PBEsol gives tetragonal Hf1 O8 Si2 Zr1 (I-4m2) a formation energy of -3.24 eV atom⁻¹.
rev-vdW-DF2 predicts that monoclinic La2 Lu2 S4 Se1 Te1 (C2) has a formation energy of -2.02 eV atom⁻¹.
MACE-MPA-0 (machine-learned potential) gives tetragonal Cu1 In1 O3 Se1 Sr2 (P4/nmm) a formation energy of -1.89 eV atom⁻¹.
LDA gives monoclinic As1 Cu2 P1 Pt2 S4 (Cm) a formation energy of -0.55 eV atom⁻¹.
PET-MAD-S 1.6 (machine-learned potential) predicts that rhombohedral Ba1 S1 Sr1 Te1 (R3m) has a formation energy of -2.27 eV atom⁻¹.
PBEsol gives monoclinic In1 S6 Sc3 Tl2 (C2/m) a formation energy of -1.39 eV atom⁻¹.
AM05 predicts that V4Pt (C2/m) (remark: doubtful: it includes the strain energy of another functional's geometry) has a formation energy of -0.27 eV atom⁻¹.
LDA predicts that tetragonal La1 P1 Pd5 (P4/mmm) has a formation energy of -0.68 eV atom⁻¹.
r²SCAN+D3(BJ)-ATM gives KLu2NbO6 (R3) (remark: doubtful: it includes the strain energy of another functional's geometry) a formation energy of -3.27 eV atom⁻¹.
SG4 predicts that rhombohedral Ca1 Se2 Zn1 (R-3m) has a formation energy of -1.13 eV atom⁻¹.
PBEsol predicts that orthorhombic Ge1 P4 Si2 (Imma) has a formation energy of 0.06 eV atom⁻¹.
PET-MAD-S 1.6 (machine-learned potential) gives MgHg3S4 (P-43m) a formation energy of -0.58 eV atom⁻¹.
PBEsol+SOC predicts that tetragonal C4 Ge1 Si3 Zr2 (I-4m2) (remark: doubtful: it includes the strain energy of another functional's geometry) has a formation energy of 0.11 eV atom⁻¹.
vdW-DF gives tetragonal Al2 Ni1 Pt1 (I-4m2) a formation energy of -0.76 eV atom⁻¹.
OFR2 gives monoclinic C1 Mo3 N1 Ta1 (Cm) (remark: doubtful: it includes the strain energy of another functional's geometry) a formation energy of -0.35 eV atom⁻¹.
HSE06 predicts that trigonal Ir1 O6 Ru1 Sr1 (P312) (remark: doubtful: it includes the strain energy of another functional's geometry) has a formation energy of -1.36 eV atom⁻¹.
r²SCAN+D4 predicts that monoclinic Ag3 Bi2 O6 Tl1 (C2/m) has a formation energy of -0.73 eV atom⁻¹.
vdW-DF-cx gives IrPt2Ag (Pmmm) a formation energy of 0.15 eV atom⁻¹.
vdW-DF3-opt2 predicts that cubic Cu5 Sc1 (F-43m) has a formation energy of -0.19 eV atom⁻¹.
PET-OMAD-S (machine-learned potential) predicts that orthorhombic Ag1 Al3 Sc4 (Pmmm) has a formation energy of -0.42 eV atom⁻¹.
TPSS gives MgCdPb2P4 (I-4) (remark: doubtful: it includes the strain energy of another functional's geometry) a formation energy of 0.01 eV atom⁻¹.
PBEsol predicts that BeCu2SnTe4 (I-42m) has a formation energy of -0.14 eV atom⁻¹.
HSE06 predicts that tetragonal Br1 Cl5 K2 Mn1 (I4mm) has a formation energy of -1.46 eV atom⁻¹.
vdW-DF-C09 gives orthorhombic Ag2 Fe1 Pb1 S4 (Fmm2) (remark: doubtful: it includes the strain energy of another functional's geometry) a formation energy of -0.29 eV atom⁻¹.